DFT-LDA run on TiRh5 in Cmmm, +2% uniaxial strain along [001] finished: DOS near EF (about ±0.2 eV) = 1.063 states/eV per atom, E_strain = 4.776 meV/atom, σ_uniaxial (tensile > 0) = 5.516 GPa
HISS run on Cu2AlSi2 in P-3m1 finished: DOS near EF (about ±0.2 eV) = 0.289 states/eV per atom
GGA-PBEsol run on InSr3 in P4/mmm finished: DOS near EF (about ±0.2 eV) = 1.023 states/eV per atom, avg. Fermi velocity vF = 3.282 10⁵ m/s, Voigt–Reuss–Hill shear modulus = 10.48 GPa, VRH Young's modulus = 26.35 GPa, C11 = 33.03 GPa, C12 = 8.89 GPa
vdW-DF-cx run on Sn2Ag2LaSr in P-3m1 finished: DOS near EF (about ±0.2 eV) = 0.453 states/eV per atom
HSE run on Nb2MoS6 in R-3 finished: DOS near EF (about ±0.2 eV) = 0.457 states/eV per atom
r²SCAN run on Hg2Mg2S3Te in Cmmm finished: DOS near EF (about ±0.2 eV) = 0.181 states/eV per atom, Voigt–Reuss–Hill shear modulus = 29.58 GPa, VRH Young's modulus = 77.69 GPa, Poisson's ratio νH in the Hill approximation = 0.313, polycrystalline P-wave velocity = 4.112 km s⁻¹, speed of sound (shear waves, polycrystal) = 2.144 km s⁻¹
WC run on molybdenum triboride in R-3m, biaxially strained by +2.4% in the (0001) plane finished: DOS near EF (about ±0.2 eV) = 0.121 states/eV per atom
rev-vdW-DF2 run on Pd5Rh in P4/mmm finished: DOS near EF (about ±0.2 eV) = 2.083 states/eV per atom
r²SCAN-L run on Hf2RhAu3 in P4mm finished: DOS near EF (about ±0.2 eV) = 0.451 states/eV per atom
optB86b-vdW run on LaCuGa2Al4 in P4/mmm finished: DOS near EF (about ±0.2 eV) = 0.266 states/eV per atom
DFT-LDA run on Ru3Pt in Pm-3m, lattice fixed to that of PtCu3 finished: DOS near EF (about ±0.2 eV) = 0.850 states/eV per atom, avg. Fermi velocity vF = 7.037 10⁵ m/s
r²SCAN-L run on Nb2V3Al in R-3m, -1.2% biaxial strain in the (11-20) plane finished: DOS near EF (about ±0.2 eV) = 1.068 states/eV per atom